Calculated properties

We ran r²SCAN on Ga5CoZr3 (space group P-62m, #189) and found that its bulk elastic modulus is 132 GPa. We ran r²SCAN on CuLi2Sb (space group F-43m, #216) and found that its E(VB) − E(VB−1) is 0.00 eV. When CoCs3Cl5 (space group I4/mcm, #140) is calculated with r²SCAN+U+rVV10, the 11 component of the elastic stiffness tensor in Voigt notation is 24.7 GPa, the 12 component of the elastic stiffness tensor in Voigt notation is 9.9 GPa, the 13 component of the elastic stiffness tensor in Voigt notation is 13.5 GPa, the 33 component of the elastic stiffness tensor in Voigt notation is 26.3 GPa, the 44 component of the elastic stiffness tensor in Voigt notation is 13.4 GPa and the 66 component of the elastic stiffness tensor in Voigt notation is 10.4 GPa. We ran r²SCAN on Ir2RuCr (space group Pmm2, #25) and found that its average Cr Bader charge is 0.99 e, its average Ru Bader charge is 0.15 e and its average Ir Bader charge is -0.57 e. We ran r²SCAN on Li3RhNp2Se6 (space group C2/m) and found that its ΔE_hull is 73 meV/atom, its cohesive energy per atom is 4.23 eV per atom, its D_calc is 6.60 g/cm3 and its SOC-corrected formation energy is -1.360 eV per atom. When Li2K2SeS (space group P4mm, #99) is calculated with r²SCAN, the main component Vzz of the EFG tensor at Li is 0.066 ×10²¹ V/m², the electric field gradient asymmetry η at the lithium nucleus is 0.93, the size of the Li NMR quadrupolar coupling CQ is 0.064 MHz, the highest nuclear quadrupole resonance frequency of lithium is 0.036 MHz, the main component Vzz of the EFG tensor at Se is 2.88 ×10²¹ V/m² and the electric field gradient asymmetry η at the selenium nucleus is 0.00. When Y3Zn2Al7 (space group R-3m) is calculated with r²SCAN, the atomic volume is 18.9 Å^3/atom. When full-Heusler FeCo2Si is calculated with r²SCAN (remark: metallic, and in good metals electrons carry most of the heat), the PBEsol Wiedemann-Franz electronic thermal conductivity κel at 300 K is 100 W/m·K, the B/G is 1.83, the speed of sound (longitudinal) is 7.18 km s⁻¹, the sound velocity vT (shear mode) is 4.03 km s⁻¹, the mean sound velocity vm is 4.49 km s⁻¹, the Debye characteristic temperature is 601 K and the glass limit of κ_lat is 1.7 W/m·K. We ran r²SCAN+U on IrFeK2O6 (space group Fm-3m, #225) and found that its magnitude of ms(Fe) with SOC is 3.91 Bohr magnetons and its magnitude of ms(Ir) with SOC is 0.49 Bohr magnetons. We ran r²SCAN on Au4Mg3Ca (space group P4/mmm, #123) and found that its reflectivity at 450 nm is 85 %, its reflectivity at 550 nm is 85 %, its reflectivity at 633 nm is 82 % and its reflectivity at 650 nm is 81 %. We ran r²SCAN+rVV10 on AgCsI2 (space group I4/mcm, #140) and found that its in-plane (ab) electron effective mass is 0.42 m₀ and its effective mass of electrons along the crystallographic c axis is 0.25 m₀. When In4ZnAu3Sr2 (space group P-4m2, #115) is calculated with r²SCAN, the volume-normalised absorption cross-section of a small spherical particle in water over 400–700 nm is 26 μm²/μm³ and the volume-normalised absorption cross-section of a small spherical particle in water over 700–1350 nm is 5.5 μm²/μm³.